First-principles data

r2SCAN+SOC predicts that a Rh dopant on an In site (RhIn) in wurtzite indium(III) nitride (P6_3mc, hexagonal) (site fraction 1/18) has a ΔE_sub of 3.57 eV.
TM predicts that a substitutional Sn impurity (Sn_V) in cubic vanadium (Im-3m, cubic) (site fraction 1/32) (remark: doubtful: it includes the strain energy of another functional's geometry) has a ΔE_sub of -0.78 eV.
MACE-MPA-0 (machine-learned potential) predicts that Hf substituting for W in WAl5 (P6322) (1 in 6) has a ΔE_sub of -0.21 eV.
HSE06 gives an As dopant on a N site (AsN) in tetragonal Sr2RhPtN (P4/mmm, tetragonal) (site fraction 1/6) a ΔE_sub of 1.62 eV.